single Sc_Mo defect on a site 0.7 Å under the stepped (321) surface of Mo by BEEF-vdW on rescaled rev-vdW-DF2 geometries (remark: the same calculation in rev-vdW-DF2 missed its lab check on pure metals) → substitutional energy of Sc at the Mo site (μ_Sc and μ_Mo from the pure solids) -1.08 eV, E_seg (vs. equivalent site 4.0 Å deep, negative when this site is preferred) -0.93 eV
single copper adatom on Al(111) whose surface layer is a quarter In by transition-state theory on r2SCAN+rVV10 (remark: not checked against measurements; the adatom is metastable, as it's lower once it enters or rearranges the surface; the added element's arrangement is assumed; the prefactor is assumed, and may be tenfold off) → atomic exchange rate per path, adatom with surface atom, at 25 °C 1.5e+06 s⁻¹, atomic exchange rate per path, adatom with surface atom, at 100 °C 3.9e+07 s⁻¹, atomic exchange rate per path, adatom with surface atom, at 250 °C 1.8e+09 s⁻¹, atomic exchange rate per path, adatom with surface atom, at 400 °C 1.6e+10 s⁻¹
HfO2 in Pca21, Si on Hf's site next to Ti on Hf's site, charge -3, spin 3/2, about C1 symmetry, nucleus: O with 3 Hf at 2.08 to 2.14 Å, 5.76 Å from the atom with the most spin by r2SCAN on HSE06 geometries (remark: a state with opposed spins is lower; the ground state is unsure; the electron may be partly the host's own; in a test radical the isotropic part was over 25% off the all-electron value) → ¹⁷O Fermi contact term -15.7 MHz, anisotropic ¹⁷O hyperfine coupling constant b (A∥ = a + 2b) -1.41 MHz
a single Mn adatom at a B step (with a triangular microfacet) of Os(0001) by transition-state theory on RPBE with r2SCAN+rVV10's prefactor (remark: the same calculation in r2SCAN+rVV10 missed its lab check on barriers) → per-path rate constant for hopping along the foot of the step at 25 °C 1.6e+07 s⁻¹, per-path rate constant for hopping along the foot of the step at 100 °C 1.6e+08 s⁻¹, per-path rate constant for hopping along the foot of the step at 250 °C 2.1e+09 s⁻¹, per-path rate constant for hopping along the foot of the step at 400 °C 9e+09 s⁻¹